With HSE, we obtain for the N-N pair (N_i–N_i) in wurtzite gallium nitride (space group P63mc, no. 186) (charge +1, spin 1/2, about C1 symmetry, nucleus: Ga with 4 N at 1.91 to 1.96 Å, 2.45 Å from the atom with the most spin) (remark: the isotropic part lacks core polarization) a principal ⁶⁹Ga hyperfine value (smallest in size) of 29.9 MHz, a principal ⁶⁹Ga hyperfine value (middle in size) of 33.4 MHz and a principal ⁶⁹Ga hyperfine value (largest in size) of 40.4 MHz.